DFT results

compound, space group, case, method, total energy per atom referenced to zero strain [meV/atom], ⟨σ∥⟩ (tension positive) [GPa]
AlGa₅N₆, R3, "-2.4% biaxial strain in the (0001) plane, other dimensions held", GFN1-xTB (tight binding), 11.69, -6.417